Calculated properties

| crystal | symmetry | functional | result | experimental value |
|---|---|---|---|---|
| manganese ditelluride (MnTe2) | Pnnm, no. 58 | r²SCAN | density 6.02 g/cm3; cohesive energy 2.97 eV per atom; density of states at the Fermi level 0.148 per eV per atom | MnTe2 (Pa-3): density 6.15 g/cm³ (from lattice constant) |
| BaNi2Fe2N4 | Pm, no. 6 | r²SCAN | density 5.66 g/cm3; formation energy with respect to competing phases 84 meV/atom; cohesive energy 4.69 eV per atom; density of states at the Fermi level 0.29 per eV per atom | - |
| MnCo2P | Fm-3m, no. 225 | r²SCAN | density 7.77 g/cm3; cohesive energy 4.35 eV per atom; density of states at the Fermi level 0.231 per eV per atom | - |
| TiNi5Ge | Cm, no. 8 | r²SCAN | density 8.59 g/cm3; formation energy with respect to competing phases 67 meV/atom; cohesive energy 4.87 eV per atom; density of states at the Fermi level 0.70 per eV per atom | - |
| Ba3FeWN5 | Pnma | r²SCAN | density 6.51 g/cm3; formation energy with respect to competing phases -31 meV/atom; cohesive energy 5.24 eV per atom | - |
| NaPF6 | Fm-3m | r²SCAN | density 2.39 g/cm3; formation energy with respect to competing phases 8 meV/atom; cohesive energy 4.17 eV per atom | density 2.369 g/cm³ (298 K) |
| Ni2AlZr2N5 | C2/m, no. 12 | r²SCAN | density 5.82 g/cm3; formation energy with respect to competing phases 76 meV/atom; cohesive energy 5.92 eV per atom | - |
| Mg2O(CN2) | C2/m | r²SCAN+rVV10 | density 2.86 g/cm3; formation energy with respect to competing phases 31 meV/atom; cohesive energy 5.47 eV per atom | - |
| PtAu2O5 | Pmma, no. 51 | r²SCAN | density 9.59 g/cm3; cohesive energy 3.58 eV per atom; density of states at the Fermi level 0.194 per eV per atom | - |
| Sc2TiPt3 | Immm, no. 71 | r²SCAN | density 11.40 g/cm3; cohesive energy 6.19 eV per atom; density of states at the Fermi level 0.46 per eV per atom | - |
| NaNiRuO4 | Pmc21 | r²SCAN+U | density 5.64 g/cm3; formation energy with respect to competing phases 16 meV/atom; density of states at the Fermi level 0.10 per eV per atom | - |
| TbInZrS5 | Cmc21, no. 36 | r²SCAN+rVV10 | density 4.98 g/cm3; formation energy with respect to competing phases 79 meV/atom | - |
| LaV3SiBi | P-6m2 | r²SCAN | density 7.05 g/cm3; formation energy with respect to competing phases 574 meV/atom; cohesive energy 4.35 eV per atom; density of states at the Fermi level 0.38 per eV per atom | - |
| Sc3FeCo2 | P4/mmm, no. 123 | r²SCAN | density 5.29 g/cm3; cohesive energy 4.53 eV per atom; density of states at the Fermi level 0.604 per eV per atom | - |
| In3WO6 | P2/m, no. 10 | r²SCAN | density 6.44 g/cm3; formation energy with respect to competing phases 31 meV/atom; cohesive energy 5.06 eV per atom; density of states at the Fermi level 0.03 per eV per atom | - |
| PbMnZrO5 | P4/nmm, no. 129 | r²SCAN+U+rVV10 | density 6.14 g/cm3; formation energy with respect to competing phases 219 meV/atom | - |
| AlRuVO5 | P2/c, no. 13 | r²SCAN+U | density 5.63 g/cm3; formation energy with respect to competing phases 50 meV/atom; density of states at the Fermi level 0.09 per eV per atom | - |
| iron(II,III) oxide (Fe3O4) | Imma, no. 74 | r²SCAN+U | density 5.05 g/cm3; formation energy with respect to competing phases 19 meV/atom | Fe3O4 (magnetite, Fd-3m): density 5.1 g/cm³ (296 K) |
| WCu3As4 | Cm | r²SCAN+rVV10 | density 8.42 g/cm3; formation energy with respect to competing phases 48 meV/atom; density of states at the Fermi level 0.29 per eV per atom | - |
| Mg5Te4S | I-4 | r²SCAN+rVV10 | density 3.58 g/cm3; formation energy with respect to competing phases 28 meV/atom; cohesive energy 3.34 eV per atom | - |
| MgNi4O8 | R-3m | r²SCAN+U | density 4.76 g/cm3; formation energy with respect to competing phases 55 meV/atom | - |
| Zr3MoN6 | Pnma, no. 62 | r²SCAN | density 5.51 g/cm3; formation energy with respect to competing phases 63 meV/atom; cohesive energy 6.48 eV per atom | - |
| CaRu2O5 | P42/mnm | r²SCAN | density 5.69 g/cm3; formation energy with respect to competing phases 70 meV/atom; cohesive energy 5.28 eV per atom | - |
| K5In7 | P4/mmm, no. 123 | r²SCAN | density 3.17 g/cm3; formation energy with respect to competing phases 92 meV/atom; cohesive energy 1.93 eV per atom; density of states at the Fermi level 0.33 per eV per atom | - |
| RbLi(NO3)2 | Pc | r²SCAN | density 2.52 g/cm3; formation energy with respect to competing phases 22 meV/atom; cohesive energy 3.91 eV per atom | - |
| CoSnF4 | I4/mcm, no. 140 | r²SCAN+U+rVV10 | density 5.09 g/cm3; formation energy with respect to competing phases 143 meV/atom | - |
| SrGa2GeSiO8 | P21/c, no. 14 | r²SCAN | density 4.06 g/cm3; formation energy with respect to competing phases 4 meV/atom; cohesive energy 5.47 eV per atom | - |
| LaCu3O6 | R-3m, no. 166 | r²SCAN | density 5.01 g/cm3; cohesive energy 4.60 eV per atom | - |
| Mo15S19 | P63/m, no. 176 | r²SCAN | density 4.81 g/cm3; formation energy with respect to competing phases 73 meV/atom; cohesive energy 4.88 eV per atom; density of states at the Fermi level 0.52 per eV per atom | - |
| perovskite TbVO3 | Pnma, no. 62 | r²SCAN | density 7.58 g/cm3; formation energy with respect to competing phases -55 meV/atom | - |
| Li6SrLa4V8O24 | P2, no. 3 | r²SCAN | density 5.26 g/cm3; formation energy with respect to competing phases 96 meV/atom; cohesive energy 5.95 eV per atom | - |
| Pt2Au2ZrO5 | Pmn21 | r²SCAN | density 11.93 g/cm3; formation energy with respect to competing phases 122 meV/atom; cohesive energy 5.11 eV per atom; density of states at the Fermi level 0.17 per eV per atom | - |